Calculated properties

Within optB88-vdW//rev-vdW-DF2, HCOOH(ads) → HCOO(ads) + H(ads) on Mo(321) at a Cl precoverage of 7.2 nm⁻² (supercell area of 1.11 nm²) (remark: the same calculation in rev-vdW-DF2 missed its lab check on clean surfaces' barriers) is found to have a reverse E_a relative to isolated adsorbed products of 1.12 eV and a change in apparent activation energy relative to the clean surface, both measured from the gas phase of 0.37 eV.